We ran RPBE//rev-vdW-DF2 on the reaction 2 Ru(s) + B2H6(g) → 2 RuB(s) + 3 H2(g) (remark: not checked against measurements) and found that its reaction energy from total electronic energies is -1.03 eV, its ΔG at 200 °C with each gas at 1 bar is -2.35 eV, its ΔG at 300 °C with each gas at 1 bar is -2.55 eV and its ΔG at 400 °C with each gas at 1 bar is -2.76 eV.
We ran PBE0-D3(BJ)//ωB97X-D3(BJ) on the gas-phase dissociation Ge(CH2Ph)Cl3 → GeCl3 + CH2Ph (remark: not checked against measurements) and found that its bond dissociation energy at 0 K is 2.73 eV.
We ran DD-PBE0 on HSE06 geometries on an In vacancy (VIn) in InP (charge 0, spin 1/2, about Cs symmetry, nucleus: In with 4 P at 2.55 to 2.56 Å, 4.33 Å from the atom with the most spin) (remark: a lower, rearranged state exists; the state is in doubt; the isotropic part lacks core polarization) and found that its A_iso(¹¹⁵In) is 160 MHz and its axial hyperfine parameter b for indium-115 (with A∥ = a + 2b) is 5.71 MHz.
We ran B2GP-PLYP-D3(BJ)//ωB97X-D3(BJ) on gaseous Al(EtCp)Me (name: (ethylcyclopentadienyl)(methyl)aluminium) (remark: not checked against measurements) and found that its IE_v is 5.93 eV, its adiabatic ionization energy is 4.86 eV, its vertical electron affinity (VEA) is 0.27 eV, its adiabatic electron affinity (rearranged anion) is 1.06 eV and its vertical detachment energy (VDE) of the structurally rearranged anion is 1.92 eV.